| Formula | Symmetry | System | Functional | Result |
|---|---|---|---|---|
| MnZrSi2 | Immm | (011) surface plane, Si-terminated, with Mn beneath and, on the other side, Zr-terminated, with Mn2Si4 beneath | r2SCAN | mean surface energy 2.00 J/m²; mean tensile surface stress averaged over directions 0.8 N/m |
| Lu5GaS9 | P-1 | N on S's site, site 2i at 0.48 0.33 0.04, in the growth that favours it most | r²SCAN with HSE06 band edges | formation energy with Fermi level at valence band top (charge +2) 2.75 eV; formation energy with Fermi level at valence band top (charge 0) 3.17 eV; formation energy with Fermi level at valence band top (charge -1) 3.50 eV |
| rubidium vanadyl phosphate (RbVO(PO4)) | P212121 | (010) surface plane, O-terminated, with P, 2 O and O beneath | r²SCAN+U | filled surface states above valence top 0.47 eV; empty surface states below conduction bottom 0.35 eV; tensile surface stress averaged over directions 0.0 N/m |
| Nb3TeBr4Cl3 | P3m1 | - | r²SCAN+rVV10 | energy above hull 2 meV/atom; cohesive energy 4.25 eV/atom; density 4.80 g/cm³; formation energy with spin-orbit coupling -1.276 eV/atom |
| Mg3MoN3 | Cmcm | (001) surface, ending in Mg3MoN3 over Mg3MoN3 | r2SCAN | outer atoms move out from slab middle (Mg) -0.07 Å; outer atoms move out from slab middle (Mo) 0.02 Å |
| palladium(IV) oxide (PdO2) | P42/mnm | (001) surface plane, PdO2-terminated, with PdO2 beneath | r2SCAN | work function 5.82 eV |
| Al3O3N | Pnma | (100) surface, ending in half a plane of Al2O2 over AlON, from the bulk band edges | r2SCAN | ionization energy 5.94 eV |
| diantimony triselenide (Sb2Se3) | C2/m | Sb_Se defect, 4i position, fractional coordinates 0.47, 0, 0.71 | r²SCAN+rVV10 with HSE06 band edges | transition level above valence band (0/-1) 0.00 eV; transition level below conduction band (0/-1) 0.83 eV |